4H-SiC (space group P63mc), As on Si's site next to O on C's site, 4H polytype, charge +1, Cs symmetry, atom: the defect's O, with 3 Si as neighbours
functional: DFT-r2SCAN
on-site force constant (stiffest axis, with all other atoms held): 17.4 eV/Å²
on-site force constant (middle axis, with all other atoms held): 16.1 eV/Å²
on-site force constant (softest axis, with all other atoms held): 11.9 eV/Å²